Simulation summary

| Compound | Symmetry | Theory | Sr4AsSbBr2–Ba4AsSbBr2 mixing energy (P2/m endmembers as reference) [meV per atom] |
|---|---|---|---|
| Sr2Ba2AsSbBr2 | P2/m, monoclinic | B1WC | 17.03 |